| formula | case | functional | average interatomic distance in the bonds that stretch [Å] |
|---|---|---|---|
| hydroxylated (101) face of α-cristobalite SiO2 with 4.9 OH nm⁻² present as single silanols | band of the O-H stretch of weakly hydrogen-bonded OH bonded to Si (one mode per cell) at the reacting site before the step O-Ru(C5H5)(CO)2* + H2O → O-Ru(OH)(CO)2* + CpH (earlier: RuCpEt(CO)2 binds at O-H and loses Et as C2H6), 1.6 nm² per periodic cell | DFT (PBEsol) | 0.973 |